Computed values

NaSr2MnH6 (Fm-3m)
functional: r²SCAN
d$_{NN}$(Mn–H): 1.70 Å
d$_{NN}$(Na–H): 2.14 Å
d$_{NN}$(Sr–H): 2.72 Å

Cs$_{3}$SbS$_{4}$ (#62)
functional: r2SCAN+rVV10
d$_{NN}$(Sb–S): 2.34 Å
d$_{NN}$(Cs–S): 3.38 Å

TiPd$_{4}$Cu (#12)
functional: r²SCAN
d$_{NN}$(Pd–Cu): 2.63 Å
d$_{NN}$(Ti–Pd): 2.63 Å

Li$_{2}$CeUS$_{4}$ (#10)
functional: r²SCAN
d$_{NN}$(Li–S): 2.77 Å
d$_{NN}$(U–S): 2.80 Å
d$_{NN}$(Ce–S): 2.85 Å

LaAu4Cd2 (I4/mmm)
functional: r²SCAN
smallest cadmium–cadmium separation d$_{min}$: 2.80 Å
smallest gold–gold separation d$_{min}$: 2.81 Å
d$_{NN}$(La–Au): 3.12 Å

Zn2MnTaO6 (P1)
functional: r2SCAN+U
d$_{NN}$(Mn–O): 1.90 Å
d$_{NN}$(Ta–O): 1.92 Å
d$_{NN}$(Zn–O): 1.94 Å

Ho$_{2}$Co$_{3}$Si$_{5}$ (#15)
functional: r²SCAN
d$_{NN}$(Co–Si): 2.24 Å
d$_{NN}$(Ho–Si): 2.83 Å

Zr$_{2}$In (#194)
functional: r²SCAN
d$_{NN}$(Zr–In): 2.92 Å
smallest zirconium–zirconium separation d$_{min}$: 3.03 Å

SrPd$_{4}$In$_{2}$ (#140)
functional: r²SCAN
d$_{NN}$(Pd–In): 2.73 Å
d$_{NN}$(Sr–Pd): 3.21 Å

VFe$_{2}$Rh$_{5}$ (#55)
functional: r²SCAN
d$_{NN}$(V–Rh): 2.43 Å
d$_{NN}$(Fe–Rh): 2.54 Å

Ti$_{2}$MnCo$_{3}$ (#164)
functional: r²SCAN
d$_{NN}$(Ti–Co): 2.49 Å
d$_{NN}$(Mn–Co): 2.52 Å

C$_{11}$H$_{18}$O$_{3}$ (#4)
functional: r2SCAN+rVV10
d$_{NN}$(H–O): 0.98 Å
d$_{NN}$(C–H): 1.08 Å
d$_{NN}$(C–O): 1.22 Å

MoNi$_{3}$Pt$_{12}$ (#123)
functional: r²SCAN
d$_{NN}$(Ni–Pt): 2.71 Å
smallest platinum–platinum separation d$_{min}$: 2.72 Å
d$_{NN}$(Mo–Pt): 2.74 Å

Sc$_{3}$Co$_{2}$Cd (#123)
functional: r²SCAN
d$_{NN}$(Sc–Co): 2.70 Å
d$_{NN}$(Sc–Cd): 3.10 Å

YVSe4 (P-1)
functional: r2SCAN+rVV10
d$_{NN}$(V–Se): 2.23 Å
d$_{NN}$(Y–Se): 2.85 Å

monoclinic 1T'-WTe$_{2}$
functional: r2SCAN+rVV10
d$_{NN}$(W–Te): 2.71 Å

Cu$_{2}$NpI$_{6}$ (#12)
functional: r2SCAN+U+rVV10
d$_{NN}$(Cu–I): 2.60 Å
d$_{NN}$(Np–I): 2.99 Å

BaCuO2Br (Cmcm)
functional: r²SCAN
d$_{NN}$(Cu–O): 1.82 Å
d$_{NN}$(Ba–O): 2.74 Å
d$_{NN}$(Ba–Br): 3.31 Å

Ba$_{2}$IrNSe (#123)
functional: r2SCAN+rVV10
d$_{NN}$(Ir–N): 1.88 Å
d$_{NN}$(Ba–N): 2.87 Å
d$_{NN}$(Ba–Se): 3.44 Å

Hf$_{2}$VNi$_{9}$ (#123)
functional: r²SCAN
smallest nickel–nickel separation d$_{min}$: 2.50 Å
d$_{NN}$(V–Ni): 2.50 Å
d$_{NN}$(Hf–Ni): 2.58 Å

Ba3Fe2InO9 (P-3m1)
functional: r2SCAN+U
d$_{NN}$(Fe–O): 1.90 Å
d$_{NN}$(In–O): 2.14 Å
d$_{NN}$(Ba–O): 2.82 Å

HfNi$_{4}$Al$_{3}$ (#123)
functional: r²SCAN
d$_{NN}$(Ni–Al): 2.51 Å
d$_{NN}$(Hf–Ni): 2.61 Å

Ba$_{2}$V$_{3}$O$_{8}$(OH) (#11)
functional: r2SCAN+U
d$_{NN}$(O–H): 0.99 Å
d$_{NN}$(V–O): 1.67 Å
d$_{NN}$(Ba–O): 2.71 Å

Tl2Hg3Te4 (C2/c)
functional: r2SCAN+rVV10
d$_{NN}$(Hg–Te): 2.68 Å
d$_{NN}$(Tl–Te): 3.28 Å

Ba$_{2}$GaBi$_{4}$ (#139)
functional: r2SCAN+rVV10
d$_{NN}$(Ba–Ga): 3.39 Å
smallest bismuth–bismuth separation d$_{min}$: 3.39 Å

CoS (#83)
functional: r²SCAN
d$_{NN}$(Co–S): 2.23 Å

BaMgAg2Au4 (R-3m)
functional: r²SCAN
d$_{NN}$(Mg–Au): 2.68 Å
d$_{NN}$(Ag–Au): 2.80 Å
d$_{NN}$(Ba–Au): 3.36 Å

Rb2AgInBr6 (P21/c)
functional: r2SCAN+rVV10
d$_{NN}$(In–Br): 2.69 Å
d$_{NN}$(Ag–Br): 2.80 Å
d$_{NN}$(Rb–Br): 3.41 Å

CoIn2 (P-1)
functional: r²SCAN
smallest cobalt–cobalt separation d$_{min}$: 2.38 Å
d$_{NN}$(Co–In): 2.67 Å

ScHf$_{7}$Zr$_{2}$ (#65)
functional: r²SCAN
smallest hafnium–hafnium separation d$_{min}$: 2.79 Å
smallest zirconium–zirconium separation d$_{min}$: 2.86 Å
d$_{NN}$(Hf–Zr): 2.96 Å
d$_{NN}$(Sc–Hf): 3.03 Å

CuMg$_{6}$ZnO$_{8}$ (#123)
functional: r²SCAN
d$_{NN}$(Cu–O): 2.08 Å
d$_{NN}$(Mg–O): 2.08 Å
d$_{NN}$(Zn–O): 2.11 Å

Pd6PtGa (P4/mmm)
functional: r²SCAN
d$_{NN}$(Pd–Ga): 2.71 Å
smallest palladium–palladium separation d$_{min}$: 2.71 Å
d$_{NN}$(Pd–Pt): 2.77 Å